Calculated properties

With r2SCAN+rVV10//rev-vdW-DF2, we obtain for the breakup of surface-bound SiH2F2 into surface-bound SiH2F and F fragments on (021)-oriented, Si-terminated C49 TiSi2 (crystal axes chosen so that a < c < b) (remark: the same calculation in rev-vdW-DF2 missed its lab check) a barrier height from the adsorbed reactant to the transition state of 0.69 eV and a transition-state level on the energy profile, with the gas-phase reactant as zero of 0.44 eV.